Simulation summary

| Crystal | Case | Theory | Remark | Result |
|---|---|---|---|---|
| non-crystalline Zn₂SiO₄ | reaction Zn-O + NH3 → Zn-NH2 + H-O of one molecule with one Zn-O bond, at one 1.94 Å bond picked as typical, with the attacked Zn bonded to 4 O, and the leaving O to 1 Si and 2 Zn at angles of 106° and 113° to the bond | r2SCAN+rVV10 | a learned potential made the glass | computed Γ-point band gap of the cell before the molecule is introduced 2.74 eV; computed cell bandgap at the Γ point with the molecule adjacent, prior to reaction 2.70 eV |
| non-crystalline La₂Si₂O₇ | reaction La-O + H2S → La-SH + H-O of one molecule with one La-O bond, at one 2.51 Å bond picked as typical, with the attacked La bonded to 8 O, and the leaving O to 1 Si and 3 La at angles of 103°, 106° and 118° to the bond | PBE0-D3(BJ) on r2SCAN+rVV10 geometries | a learned potential made the glass | computed Γ-point band gap of the cell before the molecule is introduced 6.69 eV |